First-principles data

formula	symmetry	system	functional	remark	result
lithium thiophosphate	#121	(100) face, 11.1-Å-thick slab	PW91	-	calculated minimum vertical band gap 2.384 eV
ZnBaAsF	#129	(100) face, 4.2-Å-thick slab	PET-MAD-S 1.6 (machine-learned potential)	-	γ_surf 0.65 J m⁻²
NbSeTe	P-3m1	sheet, 1 layer	PBE+D3(BJ)	-	mean NN distance 2.660 angstrom; distance between the outermost atomic planes 3.517 angstrom; a-axis lattice constant 3.532 angstrom
Zn3CdCl6Br2	P3m1	-	PBE+D3(BJ)	doubtful: the cell and its end members may not have kept one structure	alloy formation enthalpy from the P3m1 parent compounds Cd2Cl3Br and Zn2Cl3Br 11.15 meV/atom
TaBaO3	#166	La_Ta, 25% La-doped, under -2% (111) epitaxial strain	r2SCAN	-	average DOS within approximately ±0.4 eV of the Fermi level 0.272 states/eV per atom
Hg4Cd2S3Te3	#156	-	PBEsol	doubtful	Hill shear modulus 13.13 GPa; Hill-averaged Young's modulus 36.13 GPa; elastic stiffness c11 68.72 GPa; elastic stiffness c12 40.83 GPa; elastic stiffness c13 34.36 GPa; elastic stiffness c33 79.79 GPa
mercury(I) sulfate	#13	Vac_Hg^{0}, pure-element reservoirs, 28-atom supercell	r²SCAN+D3(BJ)	-	ΔE_f 2.39 eV
Ga4Al2Se3S3	-	two-dimensional crystal	PBE	doubtful	hole eff. mass (directional harmonic avg.) 3.131 m₀
BCT-zinc oxide	-	Zn_i^{0}, +3% biaxial (001) strain, 32-atom supercell, O-rich conditions	MACE-MPA-0+D3(BJ) (machine-learned potential)	doubtful	ΔE_f 5.02 eV
Zn2CdMgO4	#156	-	HSE06	-	calculated widest band gap in the vicinity of the Fermi level 1.995 eV; calculated E_gap (HOMO-LUMO) 1.995 eV
ZrTi4N5	C2/m	Sn substituting for Ti (site 2 of 2), 1 in 12	r2SCAN	-	substitution energy E_sub 6.57 eV
Zn2NbZr	#38	(010) face, 9.5-Å-thick slab	PBE	-	average DOS within approximately ±0.2 eV of the Fermi level 1.048 states/eV per atom